DFT results

According to VASP (PBEsol with hybrid band edges), ZnTe:P,S ([P] = 10^17 cm⁻³, [S] = 10^17.5 cm⁻³) grown at 900 °C with anion share 0.1 (remark: in holes, at the solubility limit) has a log10 of the doping limit in cm⁻³ of 19.24. According to our DFT code (r2SCAN), GaAs:Be,N ([Be] = 10^15.5 cm⁻³, [N] = 10^17.5 cm⁻³) grown at 600 °C with anion share 0.5 (remark: in holes, at the solubility limit) has a log10 of the doping limit in cm⁻³ of 12.19. At the DFT code (r2SCAN) level, WS2 doped to 10^20.3 cm⁻³ with niobium and grown at 1100 °C with the anion chemical potential a fraction 0 of the way from the anion-poor to the anion-rich limit (remark: in holes, at the solubility limit) shows a log10 of the doping limit in cm⁻³ of 20.37.